DFT results

rev-vdW-DF2 predicts that the reaction Ti(CH3)Cp2* → Ti(CH3)(Cp)* + (Cp)* on Si-terminated TiSi(210) (axes b < c < a) (remark: the barrier may be too low, as DFT didn't follow the whole path) has a length of the breaking Ti-C bond in the transition state of 3.08 angstrom, an imaginary frequency of the transition state (magnitude, rigid slab) of 110 cm^-1, a total net Bader charge of the adsorbed species in the TS geometry of -0.35 e and a ΔZPE‡ (forward) of -0.12 eV.